First-principles data

InB4Sb5 [Imm2], (100) surface, 7.5 Å film / HSE06 (remark: doubtful: this k-mesh is coarse for a metal) / ionization potential: 5.19 eV
KAgF6 [R-3m], (11-20) surface, 7.7 Å film / r2SCAN / ionization potential: 10.11 eV
ordered Hg0.5Zn0.5S0.5Se0.5 [Pm], (010) face, 6.0-Å-thick slab / r2SCAN / ionization potential: 6.00 eV
RaCd2P2 [P-3m1], (11-20) surface, 11.0 Å film / N12-SX / ionization potential: 3.91 eV
HgGeS [P3m1], (11-20) face, 5.3-Å-thick slab / PBEsol / ionization potential: 5.19 eV
barium hydride nitride (Ba2NH) [P-3m1], (11-20) face, 9.6-Å-thick slab / PBEsol / ionization potential: 1.99 eV
SrRa2Po3 [P-3m1], (10-10) face, 8.7-Å-thick slab / HSE06 / ionization potential: 4.61 eV
Zr2Lu2O7 [C2/m], (110) face, 10.9-Å-thick slab / HSE06 / ionization potential: 7.54 eV
NaCsPH [P3m1], (11-20) face, 5.1-Å-thick slab / optB86b-vdW / ionization potential: 2.22 eV
weissbergite (thallium antimony disulfide), (100) face, 8.6-Å-thick slab / LDA / ionization potential: 5.27 eV
ordered In0.8Ga0.2P0.2As0.8 [Cm], (010) face, 6.3-Å-thick slab / HISS / ionization potential: 5.61 eV
Sn3Se3S [P21/m], two-dimensional crystal, 1-layer / HISS / ionization potential: 5.34 eV
SrAs2O6 [P63/mcm], (10-11) face, 7.9-Å-thick slab / r2SCAN / ionization potential: 7.32 eV
In2ScYN4 [I-4m2], (100) face, 11.8-Å-thick slab / WC / ionization potential: 3.85 eV
clinopyroxene manganese metagermanate, (001) face, 5.2-Å-thick slab / PBEsol (remark: not the ground state) / ionization potential: 4.56 eV
PtFeTi2Sb2 [I-42d], (110) face, 4.3-Å-thick slab / HSE06 / ionization potential: 4.64 eV